DFT results

Tl₂Ag₂HfTe₄ (C2/m, #12)
functional: DFT-HSE06
calculated energy band gap: 0.70 eV

FeOCl-type titanium nitride bromide
functional: HSE06+D3
calculated energy band gap: 1.60 eV

Fe₃Co₄Ge (Im-3m, #229)
functional: DFT-r2SCAN
calculated energy band gap: 0.00 eV

beta-aluminum titanate (Cmcm, #63)
functional: DFT-HSE06
calculated energy band gap: 4.75 eV